Ga₃InN₂Sb₂ in #160 | PET-MAD-S 1.6 (machine-learned potential) | bulk modulus 72 GPa